Computed values

- amorphous Si3N4 with 4.3 NH2 and 4.3 NH per nm², reaction N-H* + Ru(tmm)(CO)3 → N-Ru(CO)3(tmm·H)* (Ru(tmm)(CO)3 = tricarbonyl(trimethylenemethane)ruthenium) at a full inhibitor layer of benzoic acid (bound by PhCOOH + NH2* → C7H5O2* + NH3; 4.3 per nm²), less one molecule per cell,, 1.16 nm² cell: optB88-vdW//r²SCAN+rVV10 (remark: not checked against measurements; its edge-sharing tetrahedra may be unusually reactive; one patch of a glass that a learned potential made; the slab has a lower form) reaction energy from the separated reactants to the adsorbed products 1.56 eV
- a-InGaO (In:Ga = 1:1), In atom (bonded to 6 O; to 5 O without the defect; 3.09 Å from the defect) at an O vacancy (charge +2; the missing O was bonded to 1 In and 2 Ga; nearest metals Ga at 2.3 Å, Ga at 2.3 Å, Ga at 2.6 Å, Ga at 2.8 Å and In at 3.1 Å): DFT (r2SCAN) (remark: such values missed their lab check, which had only other elements; a learned potential made the glass) ¹¹⁵In quadrupolar coupling constant C_Q -402 MHz, electric field gradient asymmetry parameter 0.64
- rutile SnO2 (P42/mnm), Fe on Sn's site, charge +1, 3 unpaired electrons, no free-carrier scattering, 1e20 defects/cm³: r²SCAN + T-matrix and Boltzmann transport (remark: this method missed its lab check on dopants that give free carriers; leaves out scattering by the defect's spin or reorientation; the change in the bonds probably reaches beyond the atoms calculated) mean inverse phonon lifetime at 1.5 THz from the defect mass difference alone 0.21 ns⁻¹, mean inverse phonon lifetime at 2 THz from the defect mass difference alone 0.72 ns⁻¹, mean inverse phonon lifetime at 3 THz from the defect mass difference alone 4.5 ns⁻¹, mean inverse phonon lifetime at 4 THz from the defect mass difference alone 22 ns⁻¹, mean inverse phonon lifetime at 6 THz from the defect mass difference alone 42 ns⁻¹, mean inverse phonon lifetime at 8 THz from the defect mass difference alone 36 ns⁻¹
- a-InGaZnO4 at a low density of 5.53 g/cm³, O atom (bonded to 1 In and 2 Ga; 3.97 Å from the defect) (the higher in coupling of 2 such) at interstitial H (charge +1; as a hydroxyl; nearest metals Zn at 2.3 Å, Zn at 2.4 Å, In at 2.5 Å, Ga at 2.7 Å and Ga at 3.4 Å): DFT (r2SCAN) (remark: such values missed their lab check; a learned potential made the glass) nuclear quadrupole coupling constant C_Q of ¹⁷O 6.01 MHz, electric field gradient asymmetry parameter 0.32
- the reaction CH3C(N)NCH2O* → CH3C(N)NCHO* + H* on Cu(111): harmonic transition-state theory on RPBE//rev-vdW-DF2 log10 of the forward rate coefficient in s⁻¹ at 200 °C 6.3, log10 of the forward rate coefficient in s⁻¹ at 300 °C 7.5, log10 of the forward rate coefficient in s⁻¹ at 400 °C 8.3, 300 °C reverse rate constant per site at unit coverages, log10(k/s⁻¹) 1.2
- Si(100)-(2×1), with one NH2 and one H on each dimer, and every NH2 on the same side of the row, etch step (*Si)2(*SiH)Si(NH2) + HF(g) → (*Si)2SiF(NH2) + *SiH2 (HF breaking the Si-Si dimer bond), 1.18 nm² cell: r²SCAN+rVV10 change Δp in the outward component of the cell's electric dipole moment from the starting surface to the activated complex -0.10 e Å, transition-state Hirshfeld charge of the reacting fluorine atom -0.23 e, transition-state Hirshfeld charge of the reacting hydrogen atom 0.00 e, change in outward dipole moment per cell from the initial surface to the adsorbed products 0.04 e Å
- amorphous MoO3 with 4.1 OH per nm² (a model of molybdenum's native oxide), inhibitor layer of butylphosphonic acid (bound by BuPO3H2 + OH* → PC4H10O3* + H2O), 1.46 nm² cell: ωB97M-V//r²SCAN+rVV10 (remark: r2SCAN+rVV10 missed its lab check on layers' densities and losses; one patch of a glass that a learned potential made; sensitive to the site; some protons have moved) ΔE per molecule added, θ = 0 → 0.7 nm⁻² -0.83 eV, ΔE per molecule added, θ = 0.7 → 1.4 nm⁻² -0.93 eV, ΔE per molecule added, θ = 1.4 → 2 nm⁻² -1.11 eV, ΔE per molecule added, θ = 2 → 2.7 nm⁻² -0.11 eV, ΔE per molecule added, θ = 2.7 → 3.4 nm⁻² -0.97 eV
- NiSb3 (Im-3), r2SCAN structure: LAK Fermi velocity averaged over the Fermi surface 5.15 ×10⁵ m/s
- the gas-phase reaction ReCp(CO)2(PMe3) → ReCp(CO)(PMe3) + CO: a collision-limit estimate on PBE0-D3(BJ) (remark: not checked against measurements; a ground state's spin is unsure) maximum possible log10 k∞ at 200 °C, k∞ in s⁻¹ -17.6, maximum possible log10 k∞ at 300 °C, k∞ in s⁻¹ -11.3, maximum possible log10 k∞ at 400 °C, k∞ in s⁻¹ -6.9
- substitutional Hf on the Al site at the 180° domain wall lying in the (10-10) plane of wurtzite AlN, zigzag IDB* kept flat while moving past a defect of charge +1, one per 92 Å² of wall, crystal biaxially strained by -2% in the basal plane: r²SCAN+rVV10 (remark: not checked against measurements) ΔE‡ for motion of the undefected domain wall, same area of wall 3.814 eV
- W (110), bare, bis(cyclopentadienyl)dihydridomolybdenum adsorbed on a full inhibitor layer of acetic acid (bound by AcOH → C2H3O2* + ½ H2; 7.4 per nm²), 1.48 nm² supercell: transition-state theory on r²SCAN+rVV10 (remark: not checked against measurements; with estimated vibrations) log10(k_des/s⁻¹) for molecular desorption at 150 °C 12.3
- Al7BN8 (Cm, #8), substitutional Sb on the Al site, chemically ordered alloy, 4b site, 4 N neighbors, mean bond length 1.90 Å: r²SCAN with HSE06 band edges (remark: a charge may not be stable; the host's gap may be too narrow) (2+/+) defect level above the top of the valence band 2.76 eV, (2+/+) defect level below the bottom of the conduction band 2.33 eV, (+/0) defect level above the top of the valence band 2.95 eV, (+/0) defect level below the bottom of the conduction band 2.14 eV
- amorphous Al2O3 with 7.2 F atoms/nm², F atom (in F6Mo; bonded to Mo, and to Al of the surface; one of 4 alike) of reacted MoF6 (turned into F6MoO (with O from the slab, on Al)), θ = 0.90 nm⁻²: PBEsol ΔSCF on r²SCAN+rVV10 geometries (remark: not checked against measurements; one small patch, and a learned potential made the glass; the surface is metastable, as it has a lower form; other products may be lower) F 1s binding energy minus that of F bonded to Mo in gaseous MoF6 -0.58 eV
- clean GaP(001)-2×4 with mixed dimers, reaction SiH4(g) → SiH3* + H* (dissociative adsorption; SiH3 goes to the P atom and H to the Ga atom) at the two atoms of one dimer (bare Ga and bare P), 2.36 nm² cell: RPBE//r²SCAN+rVV10 (remark: r2SCAN+rVV10 missed its lab check on barriers) E_a from the adsorbed state 0.71 eV, TS energy vs. separated reactants 0.76 eV, activation energy of the reverse reaction 1.18 eV, overall kinetic barrier (largest cumulative energy climb between any state and a later one) 0.76 eV
- a-Zr2Al2O7, reaction Al-O + HF → Al-F + H-O of one molecule with one Al-O bond, one site selected for a low-lying product, d(Al–O) = 1.76 Å, ∠Al–O–Al = 116° and 141° involving this bond, attacked Al with 4 O neighbors, leaving O with 3 Al: PBE0-D3(BJ) on r²SCAN+rVV10 geometries (remark: a learned potential made the glass; the molecule splits at another bond first; the attacked bond doesn't fully break) calculated HOMO–LUMO gap of the product cell at Γ 6.12 eV
- initially unpassivated AlN(10-10) with chlorine adsorbed to an areal density of 8.6 atoms/nm², 0.93 nm² surface cell: r²SCAN+rVV10 (remark: a rebuilt layer, which a real surface needn't reach) mean net atomic charge (Bader) before modification, surface Al that gains 1 added Cl neighbors 2.45 e, mean QTAIM (Bader) atomic charge of surface Al in the modified surface, 1 added Cl attached 2.49 e, mean d(Al–N) of intact back bonds, pre-modification, surface Al receiving 1 added Cl 1.837 Å, avg. Al-N back bond length, modified surface, intact bonds, surface Al with 1 added Cl 1.892 Å